Calculated properties

* Cu3 K1 Se5 Tm2 (#63): hybrid DFT (HSE06) B (HSE06) 47 GPa, shear modulus calculated with the HSE06 hybrid functional 28 GPa, elastic modulus E at the HSE06 level 71 GPa
* As1 S1 Zr1 (#71): HSE06+D3 B (HSE06) 122 GPa, shear modulus calculated with the HSE06 hybrid functional 83 GPa, elastic modulus E at the HSE06 level 202 GPa, bulk-to-shear modulus ratio 1.48, G_min 58.9 GPa